DFT results

crystal	theory	F-H bond length within the adsorbate [Å]
HF adsorbate on Mo3Si(110), Si-terminated	rev-vdW-DF2	0.95
HF adsorbed on the Si-terminated (10-11) surface of hexagonal MoSi2	rev-vdW-DF2	0.95
HF adsorbate on Mo5Si3(110), Si-terminated	rev-vdW-DF2	0.95